DFT results

Q: What does r2SCAN+rVV10 give for one triplet O2 molecule in a-Al3O3N (remark: not checked against measurements; a learned potential made the glass; the search can miss sites where the gas takes an electron or reacts; for the intact gas, which may also react with the glass; may be too low, as a cell with no path isn't counted; in some cells the gas reacts beyond the saddle, or the gas is partly an ion, which semilocal DFT favours, or some of the gas's spin passes to the glass, or another electronic state may be lower, or the barrier is only a lower bound for its path, or a lower path may be missing)?
A: The median diffusion activation energy E_D (4 cells, maximum along the most favourable pathway through the glass, measured from the most stable site) is 3.30 eV and the diffusion barrier height ΔE‡ + ΔZPE (highest point of the easiest path through the glass minus the lowest site, median of 4 cells) is 3.29 eV.